Within PET-OMAD-S (machine-learned potential), Li3Sc3Pd2PtSi3 (space group Imm2) is found to have an atomic volume of 14.5 Å³/atom.

TaNbC2 (space group P-6m2) (at 20 GPa) was studied in DFT-r2SCAN, where its relative volume variation equals -5.420 %.